Computed values

Y2BiO2 (I4/mmm), under uniaxial strain of +3% in the [100] direction | PET-OMat-S (machine-learned potential) | volume per atom 20.8 Å^3/atom
CrCu3 (Pm-3m) | optB86b-vdW | volume per atom 12.5 Å^3/atom
HgBeZn2S2Se2 (P2), +3% [001]/[010] shear strain | HSE06 | lowest ω_opt(Γ) (< 0 if imaginary) 49.90 cm^-1
Ti4CuGaC2 (P-6m2) | SCAN | DOS near EF (about ±0.2 eV) 0.661 states/eV per atom
Mo3TiC2Sn2 (P3m1) | HSE06 (remark: doubtful: it includes the strain energy of another functional's geometry) | heat of formation -0.21 eV per atom
Ga2Al2B3As7 (I-4m2) | PBEsol | lowest ω_opt(Γ) (< 0 if imaginary) 53.29 cm^-1
Sr2HfTe4 (Pbam) | r2SCAN | effective mass of electrons 0.46 mₑ
In2Ga2AsSb3 (Pmm2), -1% biaxial strain in the (100) plane | r2SCAN | energy relative to the unstrained structure 1.735 meV per atom | average in-plane normal stress (+ tensile, − compressive) -0.939 GPa
Ba2Ga2TaNbO10 (P-1), +2.4% isotropic strain within the (001) plane | vdW-DF3-opt2 | computed band-gap energy 3.07 eV
CsAgHfF6 (P312), +4.5% [1-100]/[11-20] shear strain | r2SCAN | energy relative to the unstrained structure 0.408 meV per atom | shear stress τ 0.143 GPa
ordered Al1.5In0.5S3 (Cm) | MACE-MPA-0 (machine-learned potential) | volume per atom 26.2 Å^3/atom
MnGe (P213), at 5 GPa | PBEsol+DMFT | maximum long-time d-shell magnetic moment in the paramagnetic phase 1.438 Bohr magnetons | highest instantaneous on-site magnetic moment of the d electrons 2.379 Bohr magnetons | mass enhancement m*/m 3.067